Q: What does PBEsol+DMFT give for a neutral O vacancy (site 1 of 3) in CaRuPb2O6 (space group P21/c) (40-atom cell)?
A: The maximum long-time d-shell magnetic moment in the paramagnetic phase is 1.854 μB and the max. instantaneous d moment is 2.342 μB.

Task: estimate the PBEsol+DMFT result for the (10-10) surface of Mn5Ni (space group P-62m) (3.7 Å film).
Answer: maximum long-time d-shell magnetic moment in the paramagnetic phase 2.254 μB and max. instantaneous d moment 2.863 μB